Simulation summary

low-density a-InGaZnO₄ (ρ = 5.53 g/cm³), O atom (neighbours Ga at 1.83 Å (which has 4 O), Ga at 1.87 Å (3 O), Zn at 1.90 Å (4 O); 3.48 Å from the defect) at an O vacancy (charge 0; the missing O was bonded to 3 In and 1 Ga; nearest metals In at 1.5 Å, Ga at 1.8 Å, In at 2.6 Å, In at 2.7 Å and Ga at 3.2 Å), 1 eV smearing, energy calibration from the experimental ZnO peak position by r²SCAN with a full core hole (remark: not checked against measurements; a learned potential made the glass; includes a lasting rearrangement of the glass) → O K-edge XAS peak cross-section (1st of 3 peaks) 1.05 Mb, O K-edge XANES peak height (absolute cross section, 2nd of 3 peaks) 1.08 Mb, absolute height of the 3rd of 3 oxygen K-edge absorption peaks 0.44 Mb